First-principles data

According to r2SCAN meta-GGA, Sc2Pt intermetallic (P-62m) has an Im ε_inter at ħω = 0.5 eV of 38, an Im ε_inter at ħω = 0.75 eV of 18, an Im ε_inter at ħω = 1 eV of 20, an Im ε_inter at ħω = 1.25 eV of 23, an Im ε_inter at ħω = 1.5 eV of 19 and an Im ε_inter at ħω = 2 eV of 12. At the r2SCAN meta-GGA level, the yttrium iridium silicide Y3IrSi3 (C2/m) shows an Im ε_inter at ħω = 3 eV of 14 and an Im ε_inter at ħω = 5 eV of 9.1. At the r2SCAN meta-GGA level, LaNi5Sn2 intermetallic (Immm) shows an Im ε_inter at ħω = 0.5 eV of 93, an Im ε_inter at ħω = 0.75 eV of 63, an Im ε_inter at ħω = 1 eV of 41, an Im ε_inter at ħω = 1.25 eV of 29, an Im ε_inter at ħω = 1.5 eV of 21 and an Im ε_inter at ħω = 2 eV of 13. According to r2SCAN meta-GGA, Mg8AuSn2 intermetallic (Immm) has an Im ε_inter at ħω = 3 eV of 13 and an Im ε_inter at ħω = 5 eV of 2.0. According to r2SCAN meta-GGA, Cr2MnZn (P4mm) has an Im ε_inter at ħω = 0.5 eV of 4.7, an Im ε_inter at ħω = 0.75 eV of 14, an Im ε_inter at ħω = 1 eV of 15, an Im ε_inter at ħω = 1.25 eV of 16, an Im ε_inter at ħω = 1.5 eV of 20 and an Im ε_inter at ħω = 2 eV of 16. According to r2SCAN meta-GGA, Ta5Si3N (P63/mcm) has an Im ε_inter at ħω = 3 eV of 15 and an Im ε_inter at ħω = 5 eV of 11. At the r2SCAN meta-GGA level, CaPd3Sn2 (P6/mmm) shows an Im ε_inter at ħω = 3 eV of 7.9 and an Im ε_inter at ħω = 5 eV of 6.7. According to r2SCAN meta-GGA, Ag4In intermetallic (Fdd2) has an Im ε_inter at ħω = 3 eV of 6.2 and an Im ε_inter at ħω = 5 eV of 3.0.